First-principles data

We ran ωB97M-V//ωB97X-D3(BJ) on gaseous SbCl(NHtBu) (name: (tert-butylamido)chloroantimony) (remark: not checked against measurements) and found that its adiabatic ionization energy is 6.81 eV.

When gaseous SbCl2(NEt2) (name: dichloro(diethylamido)antimony) is calculated with B2GP-PLYP-D3(BJ)//ωB97X-D3(BJ) (remark: not checked against measurements; the ion is at best metastable), the adiabatic ionization energy is 7.96 eV.

We ran ωB97M-V//ωB97X-D3(BJ) on gaseous W(CO)4(thf) (name: tetracarbonyl(tetrahydrofuran)tungsten) (remark: not checked against measurements; far from the other functionals) and found that its adiabatic ionization energy is 6.79 eV.

When gaseous SeMe(NHtBu) (name: (tert-butylamido)(methyl)selenium) is calculated with r2SCAN-D4//ωB97X-D3(BJ) (remark: not checked against measurements; the ion is at best metastable), the adiabatic ionization energy is 7.10 eV and the adiabatic electron affinity (the anion is in loosely held pieces) is 0.12 eV.

We ran B2GP-PLYP-D3(BJ)//ωB97X-D3(BJ) on gaseous WCl5(NEt2) (name: pentachloro(diethylamido)tungsten) (remark: not checked against measurements; the ion is at best metastable) and found that its adiabatic ionization energy is 8.70 eV.

We ran ωB97M-V//ωB97X-D3(BJ) on gaseous BMePh (name: methyl(phenyl)boron) (remark: not checked against measurements) and found that its adiabatic ionization energy is 5.59 eV.

We ran B2GP-PLYP-D3(BJ)//ωB97X-D3(BJ) on gaseous Co(EtCp)F (name: (ethylcyclopentadienyl)fluorocobalt) (remark: not checked against measurements; a ground state's spin is unsure) and found that its adiabatic ionization energy is 8.26 eV.

We ran ωB97M-V//ωB97X-D3(BJ) on gaseous ScCl2(NMe3) (name: dichloro(trimethylamine)scandium) (remark: not checked against measurements) and found that its adiabatic ionization energy is 5.92 eV.

When gaseous BCl2(NC4H8) (name: dichloro(pyrrolidino)borane) is calculated with PBE0-D3(BJ)//ωB97X-D3(BJ) (remark: not checked against measurements), the adiabatic ionization energy is 8.66 eV.

We ran ωB97M-V//ωB97X-D3(BJ) on gaseous Ti(vinyl)(NMe2)2 (name: bis(dimethylamido)(vinyl)titanium) (remark: not checked against measurements) and found that its adiabatic ionization energy is 5.89 eV.